First-principles data

Within DFT-HSE06, Au substituting for Ni in ZrNi2Si2 (space group I4/mmm) (1 in 10) is found to have a substitution energy of 1.45 eV.
A Te substitutional on Se in hexagonal Zr5Pb3Se (space group P63/mcm) (1-in-4 replacement) was studied in MS1 (remark: doubtful: it includes the strain energy of another functional's geometry), where its substitution energy equals 1.50 eV.
A (11-20)-cut slab of ordered K0.5Na0.5GeAs (~8 Å thick, outermost Na replaced by Li) was studied in HSE12s (remark: doubtful: the cells may differ in a second way, such as a distortion that only some of them made, so their differences needn't come from the stated change), where its computed E_g (direct) equals 1.381 eV.
Within PET-OMAD-S (machine-learned potential), hexagonal Zr6CuAs2 (space group P-62m) is found to have an elastic stiffness constant C44 of 68.16 GPa, a Poisson's ratio from the Hill-averaged bulk and shear moduli of 0.289, a v_L (polycrystal) of 5.117 km/s, an aggregate shear-wave velocity V_S of 2.788 km/s and a θ_D from the mean sound velocity of 346.4 K.
The (311) surface plane of L12 NbRu3 (space group Pm-3m) (7.0 Å thick film) was studied in DFT-HSE06, where its E_vac − E_F equals 4.23 eV.
Within rev-vdW-DF2, an isolated sheet of alpha-TiCl3 (2 ML) is found to have an electronic DOS in a window of about ±0.2 eV centered on the Fermi energy of 0.688 states/eV per atom, an electron spin polarization in an energy window around E_F of 99.91 % and a maximum local spin moment of 0.835 μ_B.
Within DFT-r2SCAN, trigonal LaIr2O6 (space group P-31m) is found to have an electronic DOS in a window of about ±0.4 eV centered on the Fermi energy of 0.432 states/eV per atom, an electron spin polarization in an energy window around E_F of -39.24 % and a maximum local spin moment of 0.739 μ_B.
The neutral Ag vacancy in rhombohedral Mg4Ag2Cu (space group R-3m) (periodic cell with 28 atoms) was studied in AM05, where its electronic DOS in a window of about ±0.4 eV centered on the Fermi energy equals 0.341 states/eV per atom.
orthorhombic Ca2Sr6NiPd (space group Amm2) was studied in DFT-HSE06, where its formation energy equals -0.16 eV per atom.
The (101) surface plane of tetragonal Ta4GaB (space group P4/mcc) (9.6 Å thick film) was studied in DFT (LDA), where its electronic DOS in a window of about ±0.2 eV centered on the Fermi energy equals 0.728 states/eV per atom.
Neutral antisite Pb on the S sublattice in hexagonal Ta3PbS6 (space group P63/mcm) (40-site supercell, all Δμ = 0 relative to the elemental phases) was studied in DFT-r2SCAN, where its energy of formation equals 3.65 eV.
orthorhombic Nb8FeCo7Si8 (space group Fmm2) (near pair) was studied in DFT-HSE06, where its computed maximum gap around the Fermi energy equals 1.244 eV and its computed electronic gap between occupied and empty levels equals 0.000 eV.